Calculated properties

[r2SCAN+rVV10] unsupported (100) nanosheet comprising 6 cationic layers of antipolar Pbca-Hf₀.₅Zr₀.₅O₂, indexing basis (a, b, c) = (10.0, 5.2, 5.1) Å, interleaved Hf and Zr planes, ε_∥ = +1.5% (biaxial), both faces bare (remark: not checked against measurements; the k-mesh can miss a band edge): ionisation energy (mean of both faces) = 7.41 eV, depth of the conduction band minimum below the vacuum level, averaged over both faces = 3.36 eV, computed electronic band gap (counting any surface states) = 4.05 eV
[HSE06 on r2SCAN+rVV10 geometries] isolated slab with 6 metal-atom layers built from bulk P21/c HfO₂ in the (001) orientation, 2 HCl(ads) per side per cell, cell area 26 Å² (remark: not checked against measurements; sensitive to the arrangement of H; the k-mesh can miss a band edge): ionisation energy (mean of both faces) = 8.71 eV, depth of the conduction band minimum below the vacuum level, averaged over both faces = 3.95 eV, computed electronic band gap (counting any surface states) = 4.77 eV
[r2SCAN+rVV10] a free-standing (110) film of 6 cation layers cut from tetragonal (P42/nmc) ZrO2, indexed on a 3.6 × 3.6 × 5.2 Å cell, with 2 × (O added as a peroxide) on each face per 26 Å² cell (remark: not checked against measurements; the k-mesh can miss a band edge): ionisation energy (mean of both faces) = 7.06 eV, depth of the conduction band minimum below the vacuum level, averaged over both faces = 3.85 eV, computed electronic band gap (counting any surface states) = 3.21 eV
[r2SCAN+rVV10] a free-standing (210) film of 19 cation layers cut from rock salt (Fm-3m) MgO, bare (remark: not checked against measurements; the k-mesh can miss a band edge): ionisation energy (mean of both faces) = 5.61 eV, depth of the conduction band minimum below the vacuum level, averaged over both faces = 1.73 eV, computed electronic band gap (counting any surface states) = 3.87 eV
[one-shot HSE06 on r2SCAN+rVV10 orbitals and geometries] t-HfO₂ (101) slab in vacuum (P42/nmc, 6 cation layers), In one cation layer below the outermost, 2 In-for-Hf substitution and 1 missing O per 45 Å² cell, nothing adsorbed, axes of the 3.6 × 3.6 × 5.2 Å cell (remark: not checked against measurements; the doped film is only metastable; the k-mesh can miss a band edge): ionization energy of the surface near the dopants = 6.98 eV, IE (face away from the dopants) = 7.90 eV, electron affinity E_ea of the film face nearer the dopant atoms = 2.15 eV, χ (surface far from the dopants) = 3.07 eV, computed electronic band gap (counting any surface states) = 4.84 eV
[one-shot HSE06 on r2SCAN+rVV10 orbitals and geometries] 4-cation-layer unsupported (101) slab of anatase TiO₂ (space group I41/amd), 2×1 cell, with 1 × (O replaced by 2 F) on each face per 39 Å² cell (remark: this method missed its lab check; the k-mesh can miss a band edge): ionisation potential from the bulk valence band maximum averaged over the two faces = 9.48 eV
[one-shot HSE06 on r2SCAN+rVV10 orbitals and geometries] a free-standing (-201) film of 6 cation layers cut from β (C2/m) Ga2O3, indexed on a 12.2 × 3.0 × 5.8 Å cell, 2×1 cell, with 1 H2O taken up on each face per 45 Å² cell (remark: not checked against measurements; sensitive to the arrangement of H; the k-mesh can miss a band edge): ionisation energy (mean of both faces) = 8.29 eV, depth of the conduction band minimum below the vacuum level, averaged over both faces = 4.20 eV, computed electronic band gap (counting any surface states) = 4.09 eV